First-principles data

| Crystal | System | Functional | Remark | (0/2-) thermodynamic transition level below the conduction band edge [eV] |
|---|---|---|---|---|
| interstitial O in amorphous InGaZnO4 of low density (4.75 g/cm³) | at a site where it rests at charge 0 as a peroxide ion, with O bonded to Ga at 1.91 Å, In at 2.21 Å, and O bonded to Zn at 2.06 Å, In at 2.22 Å | r2SCAN | a learned potential made the glass; not checked against measurements, and a related check on crystals missed; the RPA puts such levels lower in energy; one site in one model | 1.00 |